DFT results

A (11-24)-oriented surface of hexagonal CaAcIn in P6_3/mmc was studied in PBEsol, where its surface energy per unit area equals 0.87 J m-2.

Within r2SCAN+rVV10, the (01-12) surface of La8Ge3Te4S in R-3m is found to have a surface energy per unit area of 0.72 J m-2.